Computed values

MS1 run on Ti2Mo2C3 (R-3m, rhombohedral) finished: density of states within about 0.2 eV of the Fermi level = 0.522 states/eV per atom
LAK run on La2Cu3ZnSn4 (P-4m2, tetragonal), +1.5% biaxial strain in the (001) plane finished: density of states within about 0.2 eV of the Fermi level = 0.251 states/eV per atom
HSE06+D3(BJ) run on In3Te4 (R-3m, rhombohedral), +1.6% uniaxial strain along [1-100], other dimensions held finished: density of states within about 0.2 eV of the Fermi level = 0.186 states/eV per atom
LAK run on Pd2Pt2Si (Cmmm) finished: density of states within about 0.2 eV of the Fermi level = 0.465 states/eV per atom
DFT (PBEsol) run on Fe5Si (C2/m, monoclinic), spins ferromagnetic finished: density of states within about 0.2 eV of the Fermi level = 0.803 states/eV per atom, spin polarisation near the Fermi level = 16.55 %, largest spin moment on one atom = 2.225 μB
DFT (PBEsol) run on Cd3Sn2S3Te2 (R3m) finished: density of states within about 0.2 eV of the Fermi level = 0.107 states/eV per atom
OFR2 run on HfZr2PtAu2Al3 (Amm2), -4.5% biaxial strain in the (001) plane finished: density of states within about 0.2 eV of the Fermi level = 0.338 states/eV per atom, energy relative to the unstrained cell = 62.66 meV/atom, mean in-plane stress, positive in tension = -12.81 GPa
DFT (PBEsol) run on LaSmRh4Si4 (Cmmm), +0.5% biaxial strain in the (010) plane finished: density of states within about 0.2 eV of the Fermi level = 1.276 states/eV per atom, spin polarisation near the Fermi level = 64.48 %, mean in-plane stress, positive in tension = 1.468 GPa
PBEsol+SOC run on SmScSi (I4/mmm), on the lattice of LuScSi finished: density of states within about 0.2 eV of the Fermi level = 3.267 states/eV per atom, largest spin moment on one atom = 5.408 μB, largest orbital moment on one atom, in size = 1.919 μB
DFT (PBEsol) run on fluorite-type MgH2 finished: density of states within about 0.2 eV of the Fermi level = 0.084 states/eV per atom, shear modulus (Hill average) = 22.35 GPa, Young's modulus (Hill average) = 59.85 GPa, elastic constant C11 = 138.3 GPa, elastic constant C12 = 23.83 GPa, elastic constant C44 = 10.46 GPa
r2SCAN meta-GGA run on Sn3CuO4 (Amm2, orthorhombic) finished: density of states within about 0.2 eV of the Fermi level = 0.218 states/eV per atom
DFT (PBEsol) run on cubic TiAl3, -3% uniaxial strain along [110], other dimensions held finished: density of states within about 0.2 eV of the Fermi level = 0.577 states/eV per atom, mean Fermi velocity = 5.185 10⁵ m/s, energy relative to the unstrained cell = 10.71 meV/atom, uniaxial stress, positive in tension = -7.670 GPa
HSE06+D3(BJ) run on TaTi2Se4Te2 (P3m1, trigonal), +2% biaxial strain in the (0001) plane (remark: doubtful: the average over energy may be far from the value at the Fermi level itself, and can even change the other way) finished: density of states within about 0.2 eV of the Fermi level = 0.438 states/eV per atom
HSEsol run on In4Pd2GaAl (P-6m2, hexagonal) finished: density of states within about 0.2 eV of the Fermi level = 0.322 states/eV per atom
BEEF-vdW run on SrHg2Ga2 (P4/nmm, tetragonal), -2% biaxial strain in the (110) plane (remark: doubtful) finished: density of states within about 0.2 eV of the Fermi level = 0.357 states/eV per atom
DFT-LDA run on NbCu2Co (P4/mmm, tetragonal) finished: density of states within about 0.2 eV of the Fermi level = 1.100 states/eV per atom, mean Fermi velocity = 3.016 10⁵ m/s
vdW-DF run on Mo2Ru (P-3m1, trigonal) finished: density of states within about 0.2 eV of the Fermi level = 1.240 states/eV per atom
DFT (PBEsol) run on Hf3Zr3CoBi2 (P-62m, hexagonal), +1% biaxial strain in the (0001) plane finished: density of states within about 0.2 eV of the Fermi level = 0.717 states/eV per atom, energy relative to the unstrained cell = 2.590 meV/atom, mean in-plane stress, positive in tension = 2.197 GPa
DFT (PBEsol) run on tetragonal SrCuO2, at 8 GPa finished: density of states within about 0.2 eV of the Fermi level = 0.172 states/eV per atom, mean Fermi velocity = 6.879 10⁵ m/s
DFT-LDA run on HfZrSbP (P-6m2, hexagonal) finished: density of states within about 0.2 eV of the Fermi level = 0.217 states/eV per atom
r2SCAN meta-GGA run on WSi (P213), +4.5% uniaxial strain along [111], other dimensions held finished: density of states within about 0.2 eV of the Fermi level = 0.580 states/eV per atom, energy relative to the unstrained cell = 36.00 meV/atom, uniaxial stress, positive in tension = 17.04 GPa
r2SCAN meta-GGA run on Sr2WAgO6 (C2/m, monoclinic), +3.6% uniaxial strain along [001], other dimensions held finished: density of states within about 0.2 eV of the Fermi level = 0.331 states/eV per atom, energy relative to the unstrained cell = 11.32 meV/atom, uniaxial stress, positive in tension = 7.328 GPa
SCAN+rVV10 run on GdNiIn2 (Cmcm) finished: density of states within about 0.2 eV of the Fermi level = 0.422 states/eV per atom, spin polarisation near the Fermi level = -20.73 %, largest spin moment on one atom = 7.004 μB
HSE06 hybrid DFT run on NbCr3Al2C2 (P3m1) (remark: doubtful: the average over energy may be far from the value at the Fermi level itself, and can even change the other way) finished: density of states within about 0.2 eV of the Fermi level = 0.304 states/eV per atom